First-principles data

## the reaction MoH(EtCp)2* → Mo(EtCp)2* + H* on Mo(110)
rev-vdW-DF2 results
breaking Mo-H bond distance at the TS: 2.50 Å
imaginary frequency of the transition state (magnitude, rigid slab): 284 cm-1
Bader charge on the adsorbate in the transition state (net): -1.51 e
ΔZPE‡ (forward): -0.06 eV